1. gaseous Fe(NO)2, name: dinitrosyliron: ωB97M-V//ωB97X-D3(BJ) (remark: spin-contaminated) N 2p weight in the hole orbital created by vertical ionization 58 %, O 2p weight in the hole orbital created by vertical ionization 38 %, root-mean-square radius of the orbital emptied on vertical ionisation 2.4 Å
2. gaseous Hf(GeH3)(NMe2)3, name: tris(dimethylamido)(germyl)hafnium: ωB97M-V//ωB97X-D3(BJ) N 2p weight in the hole orbital created by vertical ionization 66 %, H 1s weight in the hole orbital created by vertical ionization 18 %, Hf 5d weight in the hole orbital created by vertical ionization 8 %, root-mean-square radius of the orbital emptied on vertical ionisation 1.6 Å